Simulation summary

PET-OMat-S (machine-learned potential) predicts that Fe6SiGe2 in P-62m has an elastic tensor component C44 of 59.15 GPa, a polycrystalline Poisson's ratio ν (Hill average) of 0.342, a vL (polycrystal) of 5.248 km/s, a vt (polycrystal) of 2.575 km/s and an elastic Debye temperature θD of 372.7 K.
r²SCAN gives the (010) face of MgNi5P2 in Immm (t_film = 12.7 Å) a calculated bandgap of 0.0 eV.
r²SCAN gives a Mg substitutional on In (MgIn) in Ag4InBi in F-43m (site fraction 1/4) a cell length a of 7.938 angstrom, an average nearest-neighbor distance at the 16-coordinate dopant site of 3.298 angstrom and a ΔV_atom/V_atom of -0.673 %.
MVS gives the (0001) face of CuZnAs in P-3m1 (t_film = 21.6 Å) an electronic density of states near the Fermi level (within about 0.2 eV) of 0.400 states/eV per atom.
r²SCAN gives a P substitutional on Si (PSi) (site 2 of 5) in Ti2Si5C7 in R3m (5% P-doped) a calculated HOMO-LUMO gap of 0.000 eV.
r²SCAN gives As substituting for Ge (site 1 of 3) in La2Ni3AlGe4 in C222 (1 in 12) a cell length a of 5.909 angstrom, a b lattice parameter of 5.910 angstrom, a c-axis lattice parameter of 10.14 angstrom, an average nearest-neighbor distance at the 4-coordinate dopant site of 2.386 angstrom and a ΔV_atom/V_atom of 0.131 %.
r²SCAN predicts that the (100) face of Y2ScAu in Imm2 (t_film = 7.1 Å) has a surface formation energy of 1.2 J m⁻².
r2SCAN+D3(BJ) gives a two-dimensional crystal of ordered WSe0.5Te1.5 in Pm (number of layers: 1) a cleavage energy Ecl of 0.4 J m⁻².